First-principles data

monoclinic gallia [No. 12] (β-Ga2O3 type, a > c > b, monoclinic angle 104°, [010] tension, other stress components relaxed) was studied in r2SCAN (remark: past the first instability in r2SCAN), where its shortest Ga-O distance (among the unstrained crystal's neighbours, at the highest stress) equals 1.84 Å and its longest Ga-O distance (among the unstrained crystal's neighbours, at the highest stress) equals 2.42 Å.
Within ωB97X-D3(BJ), gaseous Ga(acac)2⁻ (singlet, rearranged, anion of: bis(acetylacetonato)gallium) is found to have a shortest Ga-O distance of 2.067 Å.
Within ωB97X-D3(BJ), gaseous Ga(O2CH)2 (name: bis(formato)gallium) is found to have a shortest Ga-O distance (center to ligand) of 1.995 Å, a longest Ga-O distance (center to ligand) of 2.141 Å, a smallest O-Ga-O angle of 64 degrees and a largest O-Ga-O angle of 146 degrees.